Calculations on PdSe2I6 in P-1 (scheme: MBD-FI, parts: chains) with HSE06+MBD-FI yield an inter-chain binding energy per unit length from HSE06+MBD-FI of 126 meV/Å.